First-principles data

L12 Ni3Co (space group Pm-3m); r²SCAN; volume: 10.6 Å³/atom